Computed values

Compound  Symmetry  Functional  Mean electron mass [m_e]
Ce2YTiN5  Cmc21  r²SCAN  5.60
monoclinic Ag2V2O7  No. 12  r²SCAN  1.60
triclinic K2VTe3  No. 2  r2SCAN+rVV10  6.10
BaGeSi3O9  P-6c2  r²SCAN  0.55
monoclinic Y3Ag4AlS8  No. 12  r2SCAN+rVV10  0.45
Na3Sc2RhO6  C2/m  r²SCAN  4.10
celsian-type BaAl2Ge2O8  -  r²SCAN  0.46
Cs3La2DySe6  C2/m  r2SCAN+rVV10  0.54